Calculated properties

Formula  Case  Method  Result
Sb_2 cluster on Si(100)-(2×1) with H on both dimer atoms, one apiece  lowest-energy flat-lying configuration  r²SCAN+rVV10  shortest intracluster Sb–Sb distance 2.48 Å; nearest-neighbor distance to a surface H atom 3.17 Å; Bader charge transfer from the cluster to the support (positive when the cluster loses electrons) 0.04 e; ms of the cluster (Hirshfeld, net) 0.0 Bohr magnetons; cluster adhesion energy referenced to the unrelaxed gas-phase cluster in its supported shape (positive means bound) 0.25 eV
Sb_5/TiC(100) (clean surface)  energetically preferred 3D or upright adsorption geometry  r²SCAN+rVV10  shortest intracluster Sb–Sb distance 2.84 Å; nearest-neighbor distance to a surface C atom 2.15 Å; Bader charge transfer from the cluster to the support (positive when the cluster loses electrons) 0.61 e; ms of the cluster (Hirshfeld, net) 0.0 Bohr magnetons; cluster adhesion energy referenced to the unrelaxed gas-phase cluster in its supported shape (positive means bound) 7.82 eV
a 3-atom Sb cluster on monolayer 1T-PtSe2  lowest heaped or upright form  r²SCAN+rVV10  shortest intracluster Sb–Sb distance 2.68 Å; nearest-neighbor distance to a surface Se atom 2.60 Å; Bader charge transfer from the cluster to the support (positive when the cluster loses electrons) 0.39 e; ms of the cluster (Hirshfeld, net) 0.3 Bohr magnetons; cluster adhesion energy referenced to the unrelaxed gas-phase cluster in its supported shape (positive means bound) 1.32 eV